Relaxed structures from a DFT study of Cl substituting for Ru at the coincidence interface of RuAl(110) with O-terminated α-quartz SiO2(0001)

They can include metastable forms and reference structures, such as a clean host or a free molecule. Learned potentials proposed many of the starting structures, and made any amorphous part.

A slab (Al66ClO72Ru65Si30, net moment 1.8 μB), relaxed in r2SCAN with the first 38 atoms held:
234
Lattice="0 8.4365 0 -14.9137 0 0 0 0 36.77" pbc="T T F"
Si -7.204 1.386 15.148
Si -12.244 1.448 15.185
Si -4.684 5.603 15.159
Si -9.737 5.685 15.162
Si -14.626 5.866 15.25
Si -2.287 1.564 15.309
O -5.94 1.934 15.997
O -3.353 5.96 16.013
O -13.342 0.714 16.137
O -10.944 1.733 16.104
O -10.786 4.905 16.141
O -5.75 5.009 16.231
O -13.321 6.007 16.181
O -8.534 6.11 16.173
O -8.107 0.61 16.287
O -1.005 1.626 16.315
O -3.445 1.168 16.419
O -0.766 5.387 16.441
Al -2.356 5.418 17.439
Al -5.171 1.172 17.478
Al -14.395 1.254 17.497
Ru -10.044 3.383 17.598
Ru -6.549 3.363 17.613
Al -11.093 0.989 17.743
Al -8.234 5.227 17.739
Al -11.251 5.661 17.727
Ru -9.485 7.542 17.656
Ru -12.856 7.611 17.681
Ru -3.693 7.573 17.708
Al -8.305 1.555 17.815
Ru -0.801 3.388 17.809
Al -14.129 5.356 17.78
Ru -6.838 7.683 17.772
Al -2.236 1.227 17.909
Ru -3.743 3.349 17.896
Al -5.337 5.646 17.859
Ru -0.823 7.485 17.901
Ru -12.723 3.238 17.984
O -13.85 2.838 6.516
O -3.94 2.789 6.521
O -1.364 6.989 6.505
O -8.907 2.719 6.586
O -11.407 6.955 6.597
O -6.419 6.984 6.592
O -14.807 1.984 7.496
O -4.861 2.013 7.596
O -12.311 6.102 7.625
O -2.321 6.218 7.552
O -9.784 1.904 7.669
O -7.321 6.194 7.673
Si -13.894 3.189 8.094
Si -8.885 3.176 8.137
Si -3.903 3.24 8.073
Si -6.386 7.44 8.143
Si -1.37 7.438 8.057
Si -11.424 7.354 8.165
O -2.023 0.367 8.549
O -9.603 4.503 8.648
O -4.53 4.609 8.582
O -12.162 0.229 8.693
O -7.047 0.357 8.651
O -14.597 4.506 8.655
O -2.671 2.877 9.045
O -12.681 2.799 9.082
O -7.62 2.885 9.101
O -10.179 7.028 9.141
O -5.139 7.108 9.112
O -0.158 7.074 9.058
Si -2.125 1.498 9.686
Si -14.579 5.693 9.74
Si -4.608 5.717 9.746
Si -12.166 1.428 9.768
Si -7.102 1.506 9.776
Si -9.632 5.644 9.783
O -10.678 1.659 10.346
O -13.098 5.897 10.349
O -0.686 1.807 10.356
O -8.163 5.869 10.413
O -3.164 5.987 10.425
O -5.651 1.749 10.45
O -3.145 0.978 10.831
O -8.156 1.051 10.916
O -5.642 5.191 10.875
O -13.168 1.052 10.992
O -10.643 5.182 10.966
O -0.664 5.326 10.96
Si -4.581 1.187 11.531
Si -9.639 1.252 11.516
Si -7.1 5.387 11.538
Si -14.644 1.339 11.579
Si -12.116 5.461 11.561
Si -2.138 5.508 11.582
O -5.073 8.215 12.143
O -0.335 0.001 12.245
O -7.546 3.987 12.212
O -2.606 4.081 12.176
O -10.071 8.3 12.213
O -12.646 4.135 12.306
O -9.653 2.457 12.591
O -12.093 6.668 12.631
O -4.419 2.253 12.74
O -14.618 2.487 12.719
O -7.029 6.535 12.671
O -2.111 6.603 12.781
Si -8.616 3.459 13.312
Si -3.534 3.455 13.337
Si -6.039 7.633 13.307
Si -11.106 7.739 13.321
Si -13.642 3.555 13.438
Si -1.216 7.783 13.425
O -6.902 0.408 13.913
O -11.974 0.524 13.894
O -4.506 4.581 13.928
O -9.375 4.741 13.912
O -14.522 4.74 14.098
O -2.16 0.431 14.164
O -7.92 2.687 14.529
O -5.181 6.995 14.503
O -10.321 7.054 14.541
O -12.827 2.853 14.633
O -2.597 2.951 14.567
O -0.221 7.22 14.565
Ru -12.734 1.353 19.647
Ru -6.719 1.247 19.7
Ru -3.724 5.444 19.716
Ru -9.724 5.492 19.736
Ru -0.832 5.545 19.743
Ru -0.733 1.231 19.796
Ru -9.741 1.259 19.775
Ru -3.822 1.291 19.785
Al -8.244 3.376 19.759
Al -5.324 3.401 19.846
Ru -12.699 5.442 19.759
Ru -6.782 5.499 19.776
Al -11.221 7.583 19.753
Al -5.238 7.584 19.804
Al -14.321 3.423 19.928
Al -11.106 3.402 19.91
Al -2.229 3.352 19.892
Al -14.136 7.593 19.858
Al -8.26 7.599 19.858
Al -2.348 7.638 19.884
Al -8.212 1.249 21.872
Al -14.186 1.265 21.918
Al -11.242 1.278 21.888
Al -5.288 1.275 21.912
Al -2.284 1.258 21.899
Ru -12.715 3.38 21.921
Ru -9.695 3.365 21.933
Ru -6.775 3.382 21.89
Ru -3.776 3.369 21.916
Al -14.219 5.491 21.893
Al -11.204 5.476 21.898
Al -8.257 5.502 21.902
Al -5.244 5.475 21.875
Al -2.292 5.492 21.921
Ru -12.691 7.592 21.899
Ru -9.748 7.602 21.909
Ru -6.737 7.587 21.924
Ru -3.793 7.596 21.931
Ru -0.78 7.594 21.917
Ru -0.8 3.374 21.97
Ru -12.717 1.237 24.03
Ru -9.726 1.279 24.005
Ru -6.755 1.266 24.022
Ru -3.772 1.261 24.019
Ru -0.791 1.26 24.02
Al -14.171 3.372 24.027
Al -11.25 3.374 24.003
Al -8.205 3.377 24.023
Al -5.282 3.372 23.993
Al -2.302 3.376 24.035
Ru -12.724 5.51 24.018
Ru -9.727 5.465 24.029
Ru -6.741 5.485 24.009
Ru -3.784 5.491 24.025
Ru -0.784 5.489 24.019
Al -14.218 7.593 24.034
Al -11.208 7.59 24.033
Al -8.256 7.59 24.027
Al -2.269 7.59 24.033
Al -5.264 7.597 24.062
Al -11.211 1.268 26.049
Al -11.237 5.478 26.045
Al -8.237 1.24 26.081
Al -14.235 1.284 26.1
Al -5.258 1.253 26.133
Al -2.275 1.256 26.126
Ru -3.825 3.377 26.096
Ru -0.768 3.377 26.102
Al -14.225 5.463 26.099
Al -8.213 5.506 26.089
Al -5.269 5.499 26.143
Al -2.271 5.497 26.116
Ru -3.733 7.596 26.149
Ru -12.638 3.363 26.22
Ru -9.704 3.371 26.172
Ru -6.799 3.374 26.18
Ru -9.809 7.586 26.238
Ru -6.768 7.594 26.158
Ru -0.73 7.594 26.213
Ru -12.738 7.598 26.304
Al -2.309 3.375 27.99
Ru -12.693 1.34 28.131
Ru -12.714 5.414 28.125
Ru -9.754 1.17 28.157
Ru -6.787 1.26 28.247
Al -14.31 3.379 28.195
Al -5.277 3.384 28.176
Ru -9.766 5.579 28.156
Al -5.231 7.598 28.172
Ru -3.753 1.275 28.348
Ru -0.795 1.272 28.311
Ru -8.381 3.38 28.337
Ru -6.771 5.511 28.302
Ru -3.734 5.483 28.321
Ru -0.799 5.489 28.311
Al -8.216 7.591 28.291
Al -2.24 7.602 28.268
Ru -11.01 3.385 28.399
Ru -14.092 7.594 28.461
Ru -11.395 7.599 28.469
Al -5.331 1.272 30.139
Al -8.341 1.739 30.149
Al -8.33 5.079 30.13
Al -5.257 5.484 30.144
Al -14.084 1.108 30.179
Al -11.21 1.447 30.181
Al -2.237 1.976 30.231
Ru -12.861 3.386 30.212
Al -2.245 4.782 30.231
Al -11.245 5.346 30.166
Al -14.094 5.642 30.188
Cl -9.55 5.516 31.983

A slab (Al66ClO72Ru65Si30, net moment 2.9 μB), relaxed in r2SCAN with the first 38 atoms held:
234
Lattice="0 8.4365 0 -14.9137 0 0 0 0 36.77" pbc="T T F"
Si -7.204 1.386 15.148
Si -12.244 1.448 15.185
Si -4.684 5.603 15.159
Si -9.737 5.685 15.162
Si -14.626 5.866 15.25
Si -2.287 1.564 15.309
O -5.94 1.934 15.997
O -3.353 5.96 16.013
O -13.342 0.714 16.137
O -10.944 1.733 16.104
O -10.786 4.905 16.141
O -5.75 5.009 16.231
O -13.321 6.007 16.181
O -8.534 6.11 16.173
O -8.107 0.61 16.287
O -1.005 1.626 16.315
O -3.445 1.168 16.419
O -0.766 5.387 16.441
Al -2.356 5.418 17.439
Al -5.171 1.172 17.478
Al -14.395 1.254 17.497
Ru -10.044 3.383 17.598
Ru -6.549 3.363 17.613
Al -11.093 0.989 17.743
Al -8.234 5.227 17.739
Al -11.251 5.661 17.727
Ru -9.485 7.542 17.656
Ru -12.856 7.611 17.681
Ru -3.693 7.573 17.708
Al -8.305 1.555 17.815
Ru -0.801 3.388 17.809
Al -14.129 5.356 17.78
Ru -6.838 7.683 17.772
Al -2.236 1.227 17.909
Ru -3.743 3.349 17.896
Al -5.337 5.646 17.859
Ru -0.823 7.485 17.901
Ru -12.723 3.238 17.984
O -13.852 2.838 6.517
O -3.94 2.79 6.521
O -1.364 6.989 6.505
O -8.908 2.719 6.586
O -11.408 6.955 6.597
O -6.419 6.984 6.592
O -14.808 1.983 7.497
O -4.862 2.013 7.595
O -12.311 6.102 7.625
O -2.321 6.217 7.552
O -9.785 1.904 7.669
O -7.321 6.194 7.673
Si -13.894 3.189 8.094
Si -8.885 3.176 8.137
Si -3.903 3.239 8.073
Si -6.386 7.439 8.143
Si -1.371 7.437 8.057
Si -11.425 7.354 8.165
O -2.025 0.365 8.55
O -9.603 4.502 8.648
O -4.53 4.609 8.583
O -12.162 0.229 8.694
O -7.047 0.356 8.651
O -14.597 4.505 8.655
O -2.671 2.876 9.045
O -12.681 2.799 9.082
O -7.62 2.885 9.1
O -10.179 7.028 9.141
O -5.139 7.108 9.112
O -0.158 7.074 9.058
Si -2.125 1.498 9.686
Si -14.579 5.692 9.74
Si -4.608 5.717 9.746
Si -12.166 1.428 9.769
Si -7.103 1.506 9.776
Si -9.632 5.644 9.784
O -10.678 1.66 10.346
O -13.098 5.896 10.349
O -0.685 1.807 10.356
O -8.163 5.87 10.413
O -3.164 5.987 10.425
O -5.651 1.749 10.45
O -3.145 0.979 10.832
O -8.156 1.052 10.916
O -5.642 5.191 10.875
O -13.168 1.052 10.992
O -10.643 5.183 10.966
O -0.664 5.326 10.961
Si -4.582 1.187 11.531
Si -9.639 1.252 11.516
Si -7.1 5.387 11.538
Si -14.644 1.339 11.579
Si -12.116 5.461 11.561
Si -2.138 5.508 11.582
O -5.074 8.215 12.142
O -0.335 0.001 12.245
O -7.547 3.987 12.211
O -2.606 4.08 12.176
O -10.072 8.299 12.213
O -12.646 4.135 12.306
O -9.653 2.456 12.591
O -12.094 6.668 12.632
O -4.42 2.253 12.74
O -14.619 2.487 12.719
O -7.03 6.534 12.672
O -2.111 6.602 12.781
Si -8.616 3.459 13.312
Si -3.534 3.455 13.337
Si -6.039 7.633 13.307
Si -11.106 7.739 13.32
Si -13.642 3.555 13.438
Si -1.216 7.783 13.425
O -6.902 0.408 13.913
O -11.974 0.524 13.894
O -4.506 4.581 13.928
O -9.375 4.741 13.912
O -14.522 4.74 14.098
O -2.161 0.431 14.164
O -7.919 2.687 14.529
O -5.181 6.995 14.503
O -10.321 7.053 14.541
O -12.827 2.853 14.633
O -2.597 2.951 14.567
O -0.221 7.22 14.566
Ru -12.734 1.353 19.649
Ru -6.719 1.247 19.699
Ru -3.722 5.443 19.715
Ru -9.726 5.492 19.737
Ru -0.831 5.544 19.745
Ru -0.732 1.232 19.797
Ru -9.742 1.259 19.776
Ru -3.822 1.291 19.785
Al -8.245 3.376 19.758
Al -5.323 3.401 19.845
Ru -12.7 5.442 19.761
Ru -6.782 5.499 19.776
Al -11.223 7.583 19.753
Al -5.237 7.583 19.803
Al -14.321 3.424 19.929
Al -11.107 3.402 19.91
Al -2.227 3.351 19.893
Al -14.137 7.592 19.858
Al -8.26 7.599 19.856
Al -2.347 7.638 19.883
Al -8.214 1.25 21.875
Al -14.185 1.264 21.923
Al -11.244 1.278 21.892
Al -5.288 1.275 21.911
Al -2.28 1.257 21.901
Ru -12.718 3.379 21.923
Ru -9.699 3.365 21.931
Ru -6.774 3.382 21.885
Ru -3.772 3.368 21.914
Al -14.217 5.491 21.901
Al -11.21 5.476 21.901
Al -8.258 5.501 21.902
Al -5.243 5.475 21.873
Al -2.289 5.492 21.921
Ru -12.692 7.592 21.899
Ru -9.748 7.601 21.905
Ru -6.738 7.587 21.92
Ru -3.792 7.595 21.928
Ru -0.781 7.593 21.916
Ru -0.797 3.374 21.974
Ru -12.717 1.236 24.043
Ru -9.73 1.281 24.011
Ru -6.754 1.267 24.021
Ru -3.77 1.261 24.016
Ru -0.79 1.263 24.026
Al -14.168 3.373 24.037
Al -11.262 3.374 23.999
Al -8.207 3.378 24.01
Al -5.274 3.371 23.982
Al -2.294 3.375 24.041
Ru -12.722 5.51 24.037
Ru -9.733 5.467 24.025
Ru -6.74 5.483 24.008
Ru -3.779 5.489 24.02
Ru -0.786 5.485 24.027
Al -14.228 7.592 24.02
Al -11.207 7.592 24.024
Al -8.253 7.591 24.018
Al -2.269 7.59 24.032
Al -5.261 7.596 24.055
Al -8.244 1.238 26.088
Al -5.255 1.249 26.129
Al -14.228 1.289 26.114
Al -11.214 1.271 26.078
Al -2.281 1.256 26.121
Ru -9.707 3.376 26.125
Ru -3.821 3.375 26.094
Ru -0.757 3.375 26.123
Al -14.224 5.458 26.116
Al -11.224 5.477 26.08
Al -8.233 5.511 26.083
Al -5.26 5.5 26.132
Al -2.282 5.492 26.122
Ru -6.765 7.594 26.146
Ru -3.735 7.592 26.149
Ru -6.791 3.373 26.157
Ru -9.8 7.591 26.219
Ru -0.724 7.591 26.224
Ru -12.628 3.373 26.254
Ru -12.749 7.593 26.266
Al -2.307 3.374 27.998
Ru -9.755 1.159 28.212
Ru -12.716 1.329 28.184
Ru -6.787 1.263 28.241
Al -5.272 3.374 28.165
Ru -12.718 5.418 28.188
Ru -6.787 5.486 28.242
Ru -9.754 5.588 28.209
Al -5.241 7.593 28.18
Ru -3.759 1.27 28.346
Ru -0.814 1.253 28.303
Al -14.287 3.373 28.257
Ru -8.346 3.374 28.252
Ru -3.76 5.478 28.348
Ru -0.813 5.494 28.304
Ru -11.396 7.591 28.348
Al -8.202 7.592 28.276
Al -2.269 7.591 28.278
Ru -10.997 3.375 28.398
Ru -14.08 7.593 28.434
Al -5.344 1.296 30.142
Al -5.346 5.449 30.144
Al -14.19 1.446 30.193
Al -8.328 1.837 30.16
Al -2.255 1.963 30.229
Al -2.255 4.782 30.229
Al -8.328 4.912 30.16
Al -14.193 5.292 30.196
Al -11.227 1.147 30.251
Ru -12.593 3.372 30.29
Al -11.225 5.597 30.251
Cl -11.192 7.588 31.649
